HSE06 predicts that the (10-10) Mg3CuAl3Ge2 surface (P-62m, #189) (slab thickness = 17.4 Å) (remark: doubtful: it includes the strain energy of another functional's geometry) has a surface formation energy of 0.82 J m⁻².
r²SCAN gives the (0001) surface of Ir2Rh (P-3m1) (19.8 Å film) a surface formation energy of 2.47 J m⁻².
r²SCAN predicts that the (100) ZrTiN surface (Pmn21, #31) (slab thickness = 7.9 Å) has a surface formation energy of 2.39 J m⁻².
r²SCAN gives the (0001) C40 niobium disilicide surface (slab thickness = 8.8 Å) a surface formation energy of 2.38 J m⁻².
r2SCAN+SOC predicts that the (001) ZrTa4C5 surface (I4/mmm, #139) (slab thickness = 11.2 Å) (remark: doubtful: it includes the strain energy of another functional's geometry) has a surface formation energy of 1.78 J m⁻².
r²SCAN predicts that the (110) surface of Au2GeBi2 (P-1) (7.7 Å film) (remark: doubtful: it includes the strain energy of another functional's geometry) has a surface formation energy of 0.32 J m⁻².
r2SCAN+SOC predicts that the (101) Sc5Au4In surface (P4/mmm, #123) (slab thickness = 13.2 Å) (remark: doubtful: it includes the strain energy of another functional's geometry) has a surface formation energy of 1.47 J m⁻².
r²SCAN gives the (11-20) UHg2 surface (P6/mmm, #191) (slab thickness = 10.1 Å) (remark: doubtful: it includes the strain energy of another functional's geometry) a surface formation energy of 0.90 J m⁻².
HSE06 gives the (10-10) Ru3CuAl2 surface (P-3m1, #164) (slab thickness = 14.5 Å) (remark: doubtful: it includes the strain energy of another functional's geometry) a surface formation energy of 2.28 J m⁻².
r2SCAN+D3(BJ)-ATM predicts that the (10-10) BaPdAg2Ga4 surface (R-3m, #166) (slab thickness = 5.1 Å) has a surface formation energy of 0.86 J m⁻².
revTPSS predicts that the (100) YNbIr2Sb2 surface (Pmn21, #31) (slab thickness = 8.9 Å) (remark: doubtful: it includes the strain energy of another functional's geometry) has a surface formation energy of 1.67 J m⁻².
SevenNet-0 (machine-learned potential) gives the (0001) Pd3NiSb8 surface (R-3, #148) (slab thickness = 3.7 Å) a surface formation energy of 0.37 J m⁻².